Computed values

We ran PBEsol on HSE06 geometries on N-site Si in wurtzite AlN (P63mc) (charge +1, spin 1, about Cs symmetry, nucleus: N with 4 Al at 1.86 to 1.89 Å, 3.05 Å from the atom with the most spin) (remark: the sign means little, as η is near 1) and found that its e²Qq/h (¹⁴N) is 0.41 MHz.